DFT results

HISS gives model 2 of the a-SiO<sub>2</sub>/a-InGaZnO<sub>4</sub> interface with a nearby O vacancy and added N (within non-crystalline InGaZnO<sub>4</sub>, 0.5 Å from interface no. 2) (remark: one site in one model; a metastable level in HSE06; includes a wider rearrangement of the stack; the same calculation in HSE06 missed its lab check) an E<sub>t</sub> − E<sub>v</sub> (+4/+3), a-InGaZnO<sub>4</sub> of 2.05 eV.